formula & space group & system & functional & remark & result \\
\hline
MgZnO2 & Pmn21 & -1% biaxial strain in the (001) plane & PBEsol & - & reciprocal of the direction-averaged inverse hole effective mass 0.839 m_0; strain energy 1.638 meV per atom; average in-plane stress (tensile positive) -2.073 GPa \\
PtCd2Zn & P4/mmm & -1% uniaxial strain along [001] & PBEsol & - & a-axis length 3.500 Å; cell parameter along the c axis 5.604 Å; crystallographic density Dx 11.74 g/cm³; average nearest-neighbor distance 2.789 Å; minimum distance from Pt to its nearest neighbors 2.802 Å; longest Pt bond length in the first coordination shell 2.838 Å \\
HfCoPdSi2 & I-4m2 & - & PBEsol & - & crystallographic density Dx 9.387 g/cm³; average nearest-neighbor distance 2.415 Å; a-axis length 3.767 Å; cell parameter along the c axis 9.974 Å; average of the 8 shortest interatomic distances from the Pd site 2.493 Å \\
Sr2SnTiO6 & P4/mmm & - & PBE & - & V/N 13.1 Å³ per atom \\
Sr2HfRuO6 & I4/m & +2% biaxial strain in the (100) plane & PBE & - & density of states N(E) averaged over approximately EF ± 0.2 eV 0.275 states/eV per atom; spin polarisation in the vicinity of the Fermi level -98.72 %; highest spin magnetic moment among all atomic sites 1.401 μB \\
V2Te3 & R-3 & +2% biaxial strain in the (0001) plane & PBE & - & ε⊥ (normal to the (0001) plane) -1.928 % \\
Ba2RuTaO6 & P4/mmm & - & SevenNet-l3i5 (machine-learned potential) & without LO-TO splitting & maximum zone-center phonon frequency (no LO-TO splitting) 685 cm-1 \\
CoBi2GeO6 & R3 & -1.5% biaxial strain in the (0001) plane & PBE & - & density of states N(E) averaged over approximately EF ± 0.2 eV 0.614 states/eV per atom; spin polarisation in the vicinity of the Fermi level -99.97 %; highest spin magnetic moment among all atomic sites 2.482 μB \\